Compound, Symmetry, Theory, Remark, Energy relative to the P6222 structure [meV/atom]
cubic TiO2, "Fd-3m, no. 227", Buckingham (force field), -, -13.90
trigonal SnO2, "P3121, no. 152", DFT (r2SCAN), doubtful: it includes the strain energy of another functional's geometry, -85.31
cubic TaSi2, "Fm-3m, no. 225", DFT (r2SCAN), doubtful: it includes the strain energy of another functional's geometry, 931.0
tetragonal WSi2, I4/mmm, DFT-PBE, doubtful: it includes the strain energy of another functional's geometry, -67.06
cubic MoSi2, "Fm-3m, no. 225", DFT (LDA), doubtful: it includes the strain energy of another functional's geometry, 850.4
tetragonal GeO2, "I41/amd, no. 141", PBE+D3, -, -99.27
fluorite-type SiO2, "Fm-3m, no. 225", rigid-ion Morse (force field), -, 1195